[GGA-PBEsol] PbPd2O3 (Cmmm), at 8 GPa: DOS within ~0.2 eV of EF = 0.698 states/eV per atom
[TPSS] CuIn (P-3m1), on the lattice of AuIn: DOS within ~0.2 eV of EF = 0.413 states/eV per atom